compound & case & theory & remark & intensity-weighted band centre (harmonic) [cm⁻¹] \\
\hline
α-cristobalite SiO2(101) surface with 4.9 single silanol groups per nm² & band of the bend of OH bonded to Si (mixed with the Si-O stretch of OH bonded to Si; motion of the slab's own bonds; the higher in wavenumber of 2 such; 4 modes per cell) at the reacting site before the step O-SiMe3* + WF6 → O-WF5* + SiMe3F (earlier: SiMe3(NMe2) binds at O-H and loses NMe2 as HNMe2), 1.6 nm² surface cell & r2SCAN+rVV10 & such values missed their lab check in r2SCAN+rVV10 & 981 \\